DFT results

formula; symmetry; case; functional; remark; result
Sc3Pd2NiSn3; P-62m; point defect Sn_Pd^0, 27-atom host supercell; BEEF-vdW; -; density of states within about 0.4 eV of the Fermi level 0.504 states/eV per atom
V4MoAl; P4/mmm; point defect Zn_Al, 1/4 substitution; rMS-RPBEl; -; density of states within about 0.4 eV of the Fermi level 0.941 states/eV per atom
Nb2Ge; I4/mcm; Hf substituting for Nb, 1 in 16; TM; -; density of states within about 0.4 eV of the Fermi level 0.701 states/eV per atom
BaV2P2; I4/mmm; point defect Cr_V, 1/10 substitution; DFT-LDA; -; density of states within about 0.4 eV of the Fermi level 0.715 states/eV per atom
Co3Pd2Ni3; P3m1; -; DFT-LDA; -; "density of states within about 0.4 eV of the Fermi level 1.252 states/eV per atom; spin polarisation near the Fermi level -64.76 %; largest spin moment on one atom 1.776 μB"
Pd4NiAl5; P4/mmm; point defect In_Al (site 1 of 3), 1/20 substitution; r²SCAN+rVV10; -; density of states within about 0.4 eV of the Fermi level 0.332 states/eV per atom
Mn4GaGe; Cmcm; -; rev-vdW-DF2; -; "density of states within about 0.4 eV of the Fermi level 1.113 states/eV per atom; spin polarisation near the Fermi level -23.96 %; largest spin moment on one atom 3.177 μB"
Ti2NbSn; P4/mmm; -; DFT (PBEsol); -; density of states within about 0.4 eV of the Fermi level 0.847 states/eV per atom
Cu3SbSe4; Pmm2; -; HSE06 hybrid DFT; -; density of states within about 0.4 eV of the Fermi level 0.343 states/eV per atom
A15 Mo3Ge; -; point defect Cu_Ge, 1/8 substitution; DFT-LDA; -; density of states within about 0.4 eV of the Fermi level 0.493 states/eV per atom
La2Rh3AlSi4; P-4m2; -; LAK; -; density of states within about 0.4 eV of the Fermi level 0.522 states/eV per atom
Sc2ZrPd3; P4/mmm; -; r2SCAN meta-GGA; -; density of states within about 0.4 eV of the Fermi level 0.815 states/eV per atom
CoNi6Cu; P4/mmm; point defect Pd_Ni (next to 4 Co and 8 Ni), 1/24 substitution; N12; -; "density of states within about 0.4 eV of the Fermi level 1.330 states/eV per atom; spin polarisation near the Fermi level -59.31 %; net spin moment of the cell 18.53 μB; largest spin moment on one atom 1.655 μB"
ThSi2-type yttrium disilicide; -; point defect Al_Si, 1/20 substitution; DFT (PBEsol); -; density of states within about 0.4 eV of the Fermi level 0.427 states/eV per atom
SrPdCuGe2; I-4m2; -; DFT (PBEsol); -; density of states within about 0.4 eV of the Fermi level 0.448 states/eV per atom
D022 TaPd3; I4/mmm; Re substituting for Pd (site 1 of 2), 1 in 27; optB88-vdW; -; density of states within about 0.4 eV of the Fermi level 0.469 states/eV per atom
Mg5Pd; P4/mmm; point defect V_Mg^0 (site 2 of 3), 24-atom host supercell; rMS-RPBEl; -; density of states within about 0.4 eV of the Fermi level 0.373 states/eV per atom
VAl12; Im-3; -; AM05; -; density of states within about 0.4 eV of the Fermi level 0.526 states/eV per atom
La2RhFeSi4; Pm; -; SG4; -; density of states within about 0.4 eV of the Fermi level 0.492 states/eV per atom
HfZr3MoC5; R3m; -; HSE06 hybrid DFT; -; density of states within about 0.4 eV of the Fermi level 0.161 states/eV per atom
Ca2Pd4Ga3Si; P-4m2; point defect Pt_Pd (site 1 of 3), dopant: Pt, 25%; HSE06 hybrid DFT; -; density of states within about 0.4 eV of the Fermi level 0.368 states/eV per atom
VPd5Au2; I4/mmm; -; HSE12s; doubtful: a missing or small moment may come from starting with too little spin, or none; density of states within about 0.4 eV of the Fermi level 0.441 states/eV per atom
Y5S7; C2/m; point defect P_S (site 2 of 4), 1/21 substitution; OFR2; -; density of states within about 0.4 eV of the Fermi level 0.133 states/eV per atom
Co2Pt6Ni; Fmmm; point defect V_Pt^0 (next to 3 Co, 1 Ni and 8 Pt), 27-atom host supercell; DFT-LDA; -; "density of states within about 0.4 eV of the Fermi level 1.340 states/eV per atom; spin polarisation near the Fermi level -33.95 %; net spin moment of the cell 19.34 μB; largest spin moment on one atom 1.991 μB"